First-principles data

r2SCAN+rVV10 predicts that the etch step (*O)2SiCl2 + HF(g) → (*O)SiCl2F + *OH (HF breaking the Si-O back bond; once the site has reacted with 1 HCl) on chlorine-covered α-cristobalite SiO₂(101) at 4.9 Cl atoms/nm² (supercell cross-section 1.63 nm²) has a product Si-F bond length (new bond) of 1.60 Å and a product O-H bond length (new bond) of 0.97 Å. r2SCAN predicts that the Fᵢ defect in orthorhombic IrSi in Pnma, orthorhombic (lowest-energy site, kick-out configuration with F on the Si site, F coordinated by 1 Si and 1 Ir, host Si displaced from lattice sites, F from HF releasing H₂) (remark: not checked against measurements) has a solution energy without ZPE correction of 3.28 eV and a solution energy E_sol including zero-point energy of 3.23 eV. rev-vdW-DF2 predicts that the transition state for diffusion of F into the Si-terminated C49-TiSi2(021) surface (axes a < c < b, the most weakly bound atom of an adsorbed layer of 9.8 F atoms/nm² (8 per cell), with the others left on the surface, between its most stable site up to 2.37 Å deep and that 2.37 to 4.73 Å deep) (remark: the real surface would probably be partly covered by its own adatoms; rough, as the saddle is mainly a motion of other atoms; the saddle leads to a state with a displaced host atom) has a F local-mode frequency, lower of two normal to the migration path, host frozen of 233 cm-1 and a ν⊥(F) (higher of two modes perpendicular to the path, fixed host) of 266 cm-1. G0W0@ωB97X-D3(BJ)//ωB97X-D3(BJ) gives gaseous Pd(CO)4 (name: tetracarbonylpalladium) (remark: not checked against measurements) a negative of the energy of occupied level 1 relative to vacuum, counted from the highest, degenerate levels grouped of 8.9 eV, a negative of the energy of occupied level 2 relative to vacuum, counted from the highest, degenerate levels grouped of 10.6 eV, a negative of the energy of occupied level 3 relative to vacuum, counted from the highest, degenerate levels grouped of 15.4 eV, a negative of the energy of occupied level 4 relative to vacuum, counted from the highest, degenerate levels grouped of 16.2 eV, a negative of the energy of occupied level 5 relative to vacuum, counted from the highest, degenerate levels grouped of 16.4 eV and a negative of the energy of occupied level 6 relative to vacuum, counted from the highest, degenerate levels grouped of 19.4 eV. harmonic transition-state theory on rev-vdW-DF2 gives the reaction SiH2F2* → SiH2F* + F* on Ni/Si-terminated NiSi(010) (axes b < a < c) (remark: this method missed its lab check on barriers) a 200 °C forward rate constant, log10(k/s⁻¹) of 5.1, a 300 °C forward rate constant, log10(k/s⁻¹) of 6.5, a 400 °C forward rate constant, log10(k/s⁻¹) of 7.4 and a log10 of the reactive sticking coefficient at 300 °C of -3.3. optB86b-vdW on r2SCAN geometries predicts that Au on Ta's site in Ta4N5 in I4/m (rich limits set by the pure elements or spontaneous vacancies, ignoring other compounds) (remark: not checked against measurements) has a dissolution energy of Au from bulk Au (Ta-rich) of 6.49 eV and a dissolution energy of Au from bulk Au (N-rich) of 3.94 eV. r2SCAN gives the S(Zn) defect in zincblende SZn (charge +1, Cs but nearly C2v symmetry, local vibrational mode: the highest of 3) a vibrational isotope shift Δν in the harmonic approximation with the defect's S changed from ³²S to ³⁴S of -5.2 cm-1. rev-vdW-DF2 predicts that an ordered monolayer of the thiol C18H38S (R-SH → RS* + ½ H2, R = octadecyl) on bare WC(0001), ending in W (3.9 molecules per nm², 2 per cell) (remark: not checked against measurements) has a reaction energy per molecule relative to the uncoated surface and gas-phase molecules (negative = favorable) of -4.06 eV, an area-normalized reaction energy with respect to the uncoated substrate and the vapor (negative values favorable) of -15.9 eV/nm² and a work function of the bare surface of 5.18 eV. transition-state theory on rev-vdW-DF2//r2SCAN+rVV10 predicts that the etch step (*N)2SiF2 + HF(g) + NH3(g) → (*N)SiF3 + *NH + NH3(g) (HF breaking the Si-N back bond, with NH3 as the proton's relay; once the site has reacted with 1 HF) on amorphous Si₃N₄ slab bearing 4.3 NH₂ and 4.3 NH per square nanometer of surface (Si site with initial bond lengths Si-F 1.59, 1.61 Å and Si-N 1.73, 1.75 Å, breaking the 1.75 Å bond, 1.16 nm² cell) (remark: r2SCAN+rVV10 missed its lab check on barriers; a lower path may exist; a proton is already shared or passed in the adsorbed state; its edge-sharing tetrahedra may be unusually reactive; one patch of a glass that a learned potential made; one site of one small amorphous model; the surface is metastable, as it has a lower form) has a log10 of the rate constant in s⁻¹ for reaction from the adsorbed state at 250 °C of -1.5 and a log10 of the rate constant in s⁻¹ for reaction from the adsorbed state at 600 °C of 3.8. r2SCAN gives the Auᵢ defect in cubic NiSi₂ in Fm3̄m, cubic (remark: not checked against measurements; it pushes an atom of Si off its site) a heat of solution of Au from bulk gold of 3.81 eV. r2SCAN+rVV10//rev-vdW-DF2 predicts that SiH₄ adsorbed on the Si-terminated Mo₃Si(110) surface precovered with 8.9 Si atoms/nm² (cell cross-section 1.35 nm^2) (remark: the same calculation in rev-vdW-DF2 missed its lab check on clean surfaces; it binds differently on the clean surface) has a ΔE_ads relative to the clean surface (positive = weaker adsorption) of 1.25 eV. PBEsol on r2SCAN+rVV10 geometries gives a (100) slab of the tetragonal P42/nmc polymorph of ZrO₂ between short-circuited Ru(0001) capacitor plates (8 cation planes thick, clamped to the polar phase's lattice, pseudocubic indices, fourfold axis in the plane along the polar phase's long axis, hcp Ru strained to fit the film, abrupt single-domain model) (remark: not checked against measurements; the electrode is strained by up to 5.5%; the film's middle turned polar) an energy relative to the same capacitor with the film in the polar phase of 34 meV per formula unit. DD-r2SCAN + one-dimensional multiphonon theory with HSE06 coupling gives C on O's site next to Sn on Hf's site in monoclinic HfO2 in P21/c (on the O site with 3 Hf neighbours at a mean 2.08 Å, net spin 1 μB at charge +1 and 2 μB at charge 0) (remark: one charge is never the lowest (negative U); the spin is unsure; one vibration describes it poorly; from an extrapolated curve; other routes probably dominate; such values missed their lab check badly, and real capture can be far faster) a direct multiphonon electron capture cross-section at 300 K, charge state +1 of 8.6e-18 cm². optB88-vdW//rev-vdW-DF2 predicts that the step in which adsorbed NiCl₂ and adsorbed Al react to give adsorbed AlCl and adsorbed NiCl on Ni(111) (remark: the same calculation in rev-vdW-DF2 missed its lab check; the saddle is only one stage's, and another may be higher; a lower minimum lies just before the saddle; DFT didn't follow the whole path; the top lies below the separated reactants or products) has an activation barrier with respect to the separately adsorbed reactants of -0.14 eV. HSE06 on r2SCAN geometries predicts that an In atom (bonded to 5 O; to 6 O without the defect; 2.81 Å from the defect) at an O vacancy holding one H (charge +1; as H on metal; the missing O was bonded to 4 In; nearest metals In at 2.0 Å, In at 2.3 Å, In at 2.4 Å, In at 2.8 Å and In at 4.0 Å) in amorphous In2O3 (remark: such values missed their lab check, which had only other elements; a learned potential made the glass) has an indium-115 quadrupolar coupling C_Q of 334 MHz. HSE06 gives La(Zr)-Hᵢ in zircon-type O₄SiZr (charge +2, spin 1, about C1 symmetry, nucleus: Zr with 8 O at 2.05 to 2.31 Å, 8.31 Å from the atom with the most spin) (remark: the defect's images may have set the spin's place) a quadrupolar coupling constant of ⁹¹Zr of -27.1 MHz, a η of 0.88, a spin density integrated over the atom's Voronoi cell of -0.014 electrons, a s-orbital spin population in the atom's PAW sphere of -0.002 electrons, a p-projected spin magnetization within the atom's PAW sphere of -0.001 electrons and a d-projected spin magnetization within the atom's PAW sphere of -0.010 electrons. transition-state theory on r2SCAN+rVV10 gives a single Au adatom at a B step (with a triangular microfacet) of Al(111) (remark: this method missed its lab check on barriers) a hop-over (roll-over) step-descent rate per path at 25 °C of 6.3e+07 s⁻¹, a hop-over (roll-over) step-descent rate per path at 100 °C of 4.9e+08 s⁻¹, a hop-over (roll-over) step-descent rate per path at 250 °C of 5.1e+09 s⁻¹ and a hop-over (roll-over) step-descent rate per path at 400 °C of 1.8e+10 s⁻¹. r2SCAN-D4/SMD//B3LYP-D4 with no outer waters predicts that [Ru(C₂H₇NO)(H₂O)₄]²⁺ + C₂H₇NO = [Ru(C₂H₇NO)₂(H₂O)₂]²⁺ + 2 H₂O (aqueous) (ligand, in any protonation state: ethanolamine) (remark: the same calculation in ωB97M-V/SMD missed its lab check; the method's mean absolute error on like measurements is 10.1 log units) has a log10 of the stability constant at 25 °C of 12.5. PBEsol on HSE06+D3(BJ) geometries predicts that an O dangling bond (backed by three Hf) (charge -1; 2.0 Å into the amorphous HfO2 from the interface; nearest its centre are O at 0.0 Å, Hf at 2.2 Å and Hf at 2.2 Å) in a stack of amorphous HfO2 on monolayer MoS2 (remark: atoms' shifts narrowly missed their lab check; one small model of the interface) has an initial-state contribution to the defect-induced O 1s binding-energy shift ΔEB, averaged over 2 atoms at a distance of 3.0 Å from the defect center of -0.23 eV, an O 1s ΔBE due to the defect (initial state, single atom, r = 3.1 Å from the defect centre) of -0.21 eV, an initial-state ΔBE(O 1s) due to the defect (single atom, lower ΔBE of 2 site types 3.2 Å from defect center) of -0.25 eV, a defect-induced O 1s XPS binding energy shift in the initial-state approximation for the one atom of the higher-valued of 2 types located 3.2 Å from the center of the defect of -0.15 eV, a Hf 4f ΔBE due to the defect (initial state, single atom, r = 3.7 Å from the defect centre) of -0.17 eV and an initial-state contribution to the defect-induced O 1s binding-energy shift ΔEB, averaged over 2 atoms at a distance of 3.8 Å from the defect center of -0.27 eV. r2SCAN+rVV10//rev-vdW-DF2 gives the reaction Rh(MeCp)* + O* → Rh(cyclo[C(CH2)CHCHCHCH])* + OH* on Rh(100) (remark: the same calculation in rev-vdW-DF2 missed its lab check; a ligand is bound by another atom than usual; an adsorbate's ring lies on the surface, and has nearly left its metal; the barrier may be far too high, as the path may not begin at the reactant's lowest pose) an activation barrier with respect to the separately adsorbed reactants of 1.27 eV. HSE06 predicts that an O atom (bonded to 1 O at 1.46 Å, 1 Zn at 2.13 Å, 1 Ga at 2.25 Å and 1 In at 2.35 Å; bonded to the added O; 3.3 Å into the amorphous InGaZnO4 from the interface) at interstitial O (charge 0; 3.2 Å into the amorphous InGaZnO4 from the interface) in a stack of amorphous InGaZnO₄ with an amorphous SiO₂ overlayer (remark: one small model of the interface; includes a wider rearrangement of the stack) has a q_IAO(O) in the ground state of -0.55 e. DD-PBE0 on HSE06 geometries predicts that a Be-on-Si substitution neighboring a vanadium-on-Si substitution in 4H-CSi (4H polytype, charge -2, spin 1/2, on the hexagonal site of Si and the quasi-cubic site of Si, about Cs symmetry, nucleus: Be with 4 C at 1.88 to 1.96 Å, part of the defect, 2.9 Å from the atom with the most spin) has an isotropic hyperfine coupling constant for ⁹Be of 0.65 MHz, a ⁹Be anisotropic hyperfine parameter b (A∥ = a + 2b) of -0.41 MHz, a quadrupole interaction constant eQV_zz/h for ⁹Be of 0.48 MHz and a spin density integrated over the atom's Voronoi cell of -0.005 electrons. ωB97X-D3(BJ) gives the product complex of the gas-phase reaction Hf(CH3)2Cp2 + HOSiH2OSiH2OH → Hf(OSiH2OSiH2OH)(CH3)2Cp + CpH (singlet; path: direct proton transfer from the second OH; second reactant: a molecular model of a pair of neighbouring silanols; surface modeled: silica) a d(Hf–C) for the bond broken by the reaction of 3.98 Å, a MBO of the Hf–C bond that breaks in the reaction of 0.00, a H-O distance (shorter bond that the reaction breaks) of 3.00 Å, a H-O Mayer bond order (shorter bond that the reaction breaks) of 0.00, a H-O distance (longer bond that the reaction breaks) of 3.42 Å and a H-O Mayer bond order (longer bond that the reaction breaks) of 0.00. PBEsol ΔSCF on r2SCAN+rVV10 geometries gives an N atom (in C2H6N; bonded to 2 C, and to Ga of the surface) of the adsorbed product of the step Ti(NMe2)4 → Ti(NMe2)3* + NMe2* on bare GaAs(110) (coverage 0.74 per nm²) (remark: its lab check passed, but had no case like this; the product may have lower forms) a BE(N 1s) relative to E_vac of the surface prior to adsorption (single-line experimental calibration) of 402.40 eV. r2SCAN+rVV10 predicts that H (one atom) on suspended graphene containing a divacancy (at the saddle point for passage through the sheet) has a largest harmonic wavenumber from the guest-only partial Hessian (sheet frozen) of 2940 cm-1, a guest harmonic frequency ω (mode 2 in descending order, sheet held rigid) of 1141 cm-1 and a 3rd largest harmonic wavenumber from the guest-only partial Hessian (sheet fixed) of 778 cm-1. r2SCAN+rVV10 predicts that the reaction GaCl3(g) + H* → GaCl2* + HCl(g) (exchange with a surface group; the molecule's Cl atom bonds to the surface group's H atom, and the rest of the molecule stays on the surface) at a surface N adatom on 2×2-reconstructed InN(0001) surface with N adatoms and H coverage (periodic surface cell, 1.30 nm²) has a zero-point energy correction to the adsorption energy before reaction of 0.03 eV and a ΔZPE of reaction (separated reactants → separated products) of -0.12 eV. r2SCAN+rVV10 gives one H2O molecule in vitreous TiSi₂O₆ (lowest-energy interstitial site of one cell, centre 2.09 Å from the nearest pristine host atom, shortest contact with the host H···O 1.61 Å, static configuration) (remark: a learned potential made the glass; bonds of the glass change) a Bader charge q_mol of the molecule of 0.07 e, a maximum bond length in the molecule of 1.002 Å, a maximum atomic displacement of the glass of 0.91 Å and a glass strain energy of 0.81 eV. r2SCAN+rVV10//rev-vdW-DF2 gives scission of surface-bound CH₂CCHC(CH)O into surface-bound CH₂CCHCO and CH on the Al/Ru termination of RuAl(110) (remark: the same calculation in rev-vdW-DF2 missed its lab check; the slab's lower magnetic state isn't used) an activation barrier relative to the adsorbed reactant of 0.40 eV. DD-r2SCAN gives V(Zn)-Hᵢ in wurtzite OZn (total magnetization (μB): 2 for q = +1, 1 for q = 0) a ΔQ in the one-dimensional configuration coordinate diagram (+1/0) of 3.12 amu^½ Å and a max. atomic displacement, +1/0 of 0.22 Å. r2SCAN with half a core hole predicts that an O atom (neighbours In at 2.08 Å (which has 5 O), In at 2.21 Å (5 O), Zn at 2.22 Å (6 O), In at 2.40 Å (5 O)) in a-InGaZnO (In:Ga:Zn = 5:1:6) (non-defective cell, melt-quench realization 7, spectrum broadened by 1 eV, photon energies calibrated using the experimental ZnO peak) (remark: such values missed their lab check; a learned potential made the glass) has an E_onset (O K-edge, σ = 0.25 Mb) of 530.97 eV, a centroid energy of the O K-edge absorption spectrum between 528 and 548 eV of 537.95 eV, a position of the 1st of 3 absorption peaks at the O K edge of 532.8 eV, a hν at the 2nd of 3 O K-edge absorption maxima of 534.8 eV and an energy of the 3rd of 3 absorption maxima at the oxygen K edge of 537.9 eV. r2SCAN on HSE06 geometries predicts that Mn on C's site in C in Fd-3m (charge +1, spin 1, about C3v symmetry, nucleus: C with 4 C at 1.54 Å, 3.56 Å from the atom with the most spin, mean of 6 alike) (remark: in a test radical the isotropic part was over 25% off the all-electron value) has an isotropic ¹³C hyperfine coupling constant of 0.27 MHz and a b(¹³C) (where A∥ = a + 2b) of 0.49 MHz. rev-vdW-DF2 gives the band of the W-O stretch of O bonded to Mo and W (mixed with the Mo-O stretch of O bonded to Mo and W; one mode per cell) at the reacting site after the step MoO2Cl2 → MoO2Cl* + Cl* on clean W(110) (supercell cross-section 1.1 nm²) (remark: not checked against measurements; the product may have lower forms) an infrared intensity per cell for polarization perpendicular to the surface of 9.6 km/mol.